Within PET-OMat-S (machine-learned potential), SnGeSb4Te8 (P2/m) (remark: doubtful: the cells may differ in a second way, such as a distortion that only some of them made, so their differences needn't come from the stated change) is found to have a ΔE_mix vs. R-3m GeSb2Te4 and R-3m SnSb2Te4 of 6.626 meV atom⁻¹.